DFT results

| compound | system | functional | remark | apparent activation energy along the proposed path, relative to the reactant in the gas phase [eV] |
|---|---|---|---|---|
| surface reaction SiCl2_ads → SiCl_ads + Cl_ads on single-crystal Mo(321) | - | optB88-vdW//rev-vdW-DF2 | the same calculation in rev-vdW-DF2 missed its lab check; no saddle, as the path falls straight to the products; a reactant or product has no intact minimum; further bonds break past the saddle | -3.80 |
| dissociation of adsorbed O3 into adsorbed O2 and O on Ru(0001) with 1.3 preadsorbed Cp ligands per nm² | periodic surface cell of 1.59 square nanometres | rev-vdW-DF2 | this method missed its lab check on clean surfaces' barriers; no saddle, as the path falls straight to the products; a reactant or product has no intact minimum; further bonds break past the saddle | -3.53 |